Simulation summary

Calculations on platinum(IV) sulfide in R-3m with HSE06 with spin–orbit coupling yield a Seebeck coefficient S_a of the undoped material at 900 K of -495 μV/K and a S_c (undoped, 900 K) of -602 μV/K.
With HSE06 with spin–orbit coupling, we obtain for electrons in MgCdZn2Se4 in I-42m a Seebeck coefficient at 300 K and a carrier concentration of 1e+18 cm⁻³ of -256 μV/K, a Seebeck coefficient at 300 K and a carrier concentration of 1e+19 cm⁻³ of -95 μV/K and a Seebeck coefficient at 300 K and a carrier concentration of 1e+20 cm⁻³ of -25 μV/K.
With r2SCAN, we obtain for MnP-type palladium monosilicide in Pnma a frequency-pressure slope of the highest phonon mode of 3.3 cm-1/GPa, a Grüneisen constant of the highest-frequency vibration of 1.42, a smallest Gruneisen parameter of phonon modes at 50 cm-1 and above of 1.24 and a modulus of volume elasticity of 162 GPa.
With r2SCAN, we obtain for tungsten telluride in P-6m2 (remark: signs depend on the cell's orientation) a nonlinear optical coefficient d22 of 7.00 pm/V.